First-principles data

Zn_i at the a-SiO2/a-InGaZnO4 interface (model no. 2), site in a-SiO2 at 0.7 Å from interface no. 1, coordinated by 4 O in the +2 state and by 4 O in the 0 state by HSE06 (remark: one site in one model) => M_tot (spin) for charge state +2 0.00 μ_B, shortest bond distance from the Zn atom, to a neighbouring O, charge state +2 1.928 Å, intrinsic atomic orbital (IAO) partial charge of Zn in charge state +2 1.55 e
C interstitial near the polar-face interfaces of SiO2 on 4H-SiC, model 3, 4.8 Å into the amorphous SiO2 from interface 1, the Si face, (0001), of 4H-SiC against SiO2, bonded to 1 O + 1 Si at charge +2, bonded to 1 O + 2 Si at charge -2 by HSE06 (remark: one site in one model; the defect moves or rebonds away from this site) => M_tot (spin) for charge state 0 0.00 μ_B, shortest bond distance from the C atom, to a neighbouring O, charge state 0 1.122 Å, intrinsic atomic orbital (IAO) partial charge of C in charge state 0 0.22 e
O dangling bond (backed by two Hf) with Cl in place of the O near the interface of amorphous HfO2 on monolayer MoS2, 1.2 Å into the a-HfO2 from interface 2 by HSE06+D3(BJ) (remark: one site in one model) => M_tot (spin) for charge state 0 0.00 μ_B, shortest bond distance from the Cl atom, to a neighbouring Hf, charge state 0 2.543 Å, intrinsic atomic orbital (IAO) partial charge of Cl in charge state 0 -0.33 e
interstitial H near the interface of amorphous Al2O3 on monolayer MoS2, 0.4 Å into the monolayer MoS2 from interface 2, bonded to 1 S at charge +1, bonded to 1 S at charge -1 by HSE06+D3(BJ) (remark: one site in one model) => M_tot (spin) for charge state 0 1 μ_B, shortest bond distance from the H atom, to a neighbouring S, charge state 0 1.374 Å, intrinsic atomic orbital (IAO) partial charge of H in charge state 0 0.10 e, max. Hirshfeld spin per atom (Mo, q = 0) 0.70 μ_B